Calculated properties

* RhPtSi in F-43m, Al(Pt) center, on 1 of 8 sublattice sites: HSE06 substitution energy 0.6 eV
* HfFe5 in F-43m, Al(Fe) center (16-fold site), on 1 of 20 sublattice sites: PET-OMat-S (machine-learned potential) substitution energy -0.9 eV
* Cd3SSe2 in P3m1, Ga(Cd) center (site 3 of 6), on 1 of 18 sublattice sites: HSE06 (remark: doubtful: it includes the strain energy of another functional's geometry) substitution energy 1.0 eV
* Sc3Pd4Ag in R-3m, Ni(Pd) center (next to 3 Ag, 6 Pd and 5 Sc), on 1 of 16 sublattice sites: r2SCAN+rVV10 substitution energy 1.0 eV
* ferroelectric lithium metatantalate, As(Ta) center, on 1 of 8 sublattice sites: HSE06 (remark: doubtful: it includes the strain energy of another functional's geometry) substitution energy 6.9 eV
* double perovskite Pb2CoTeO6 in C2/m, Cr(Co) center, on 1 of 4 sublattice sites: r2SCAN+rVV10 (remark: doubtful: the cell isn't fully relaxed) substitution energy -1.4 eV
* RbSe in P31m, Bi(Se) center (site 2 of 2), on 1 of 18 sublattice sites: HSE06 (remark: doubtful: it includes the strain energy of another functional's geometry) substitution energy 1.9 eV
* Ba2RuN2 in I4/mmm, La substituting for Ba, 1 in 10: PBEsol substitution energy -0.9 eV
* Ag6GeSO8 in I41/amd, Cd substituting for Ag (4-fold site), 1 in 12: SevenNet-0+D3(BJ) (machine-learned potential) substitution energy -1.4 eV
* molybdenum monophosphide in P3m1, Gd(Mo) center, on 1 of 18 sublattice sites: HSE06 substitution energy 1.2 eV
* PdPt2Sb2 in R-3m, In(Sb) center, on 1 of 14 sublattice sites: r2SCAN+SOC (remark: doubtful: it includes the strain energy of another functional's geometry) substitution energy 0.1 eV
* KTaO3 in Pm-3m, Ir substituting for Ta, 1 in 7: MACE-MPA-0+D3(BJ) (machine-learned potential) substitution energy 8.5 eV
* Mg2CdZn2Te5 in I-4m2, Ag(Mg) center, on 1 of 10 sublattice sites: HSE06 (remark: doubtful: it includes the strain energy of another functional's geometry) substitution energy 2.7 eV
* In2Ga2Al3As7 in Cm, Cd(Al) center (site 3 of 3), on 1 of 9 sublattice sites: r²SCAN substitution energy 1.5 eV
* Sr5Pb3F in Fmmm, In(Pb) center (9-fold site), on 1 of 12 sublattice sites: r²SCAN substitution energy 0.6 eV
* wurtz-stannite Cu2CdSiS4, Ta(Cd) center, on 1 of 4 sublattice sites: WC (remark: doubtful: it includes the strain energy of another functional's geometry) substitution energy 2.4 eV